Q: What does HSE06@PBE give for YInGeSiO7 (space group P1) (-1% biaxial strain in the (001) plane)?
A: The computed electronic band gap is 4.89 eV.

Task: estimate the DFT (LDA) result for a sheet of PbSe.
Answer: computed electronic band gap 1.10 eV

Q: What does AM05 give for TiTaVSi6 (space group P2) (under biaxial strain of -3% in the (001) plane, other dimensions fixed)?
A: The computed electronic band gap is 0.00 eV.

Q: What does DFT (PBE) give for ordered Ge0.2Si0.8C (space group R3m)?
A: The computed electronic band gap is 1.98 eV.